CoNiVSi₃ [I2₁2₁2₁] / r2SCAN+rVV10 (remark: doubtful: the gap is so narrow that the bands may be inverted) / mean electron effective mass: 0.50 m_e
Sc₅GaN₆ [P2/m] / PBEsol / formation energy: -1.72 eV/atom
In₃Au₃AlAs₇ [R3m] / HSE06 / calculated band gap: 0.00 eV
NaPS₂ [C2/c] / r2SCAN / volume: 21.6 Å³/atom